formula; space group; system; theory; remark; result
AbBcBbA BcCaCcB-stacked bilayer WSi2N4 with parallel layer orientation; -; notation starts at the bottom, capitals mark anions, subject to a perpendicular field D/ε0, positive when directed upward, structure kept fixed, step is the potential change from the lower vacuum to the upper, net of the bare applied-field drop; r2SCAN+rVV10; not checked against measurements; ΔV at D/ε0 = 2 V/nm 3196.8 mV
bixbyite In2O3; Ia-3; Cu on In's site, charge -1, spin 1/2, on the In site with 6 O at a mean 2.19 Å, about C2 symmetry, nucleus: O with 3 In at 2.07 to 2.14 Å, 2.43 Å from the atom with the most spin, mean of 2 alike; r2SCAN on HSE06 geometries; in a test radical the isotropic part was over 25% off the all-electron value; "¹⁷O isotropic hyperfine coupling constant 5.69 MHz; ¹⁷O anisotropic hfi parameter (A∥ − a)/2 -0.66 MHz"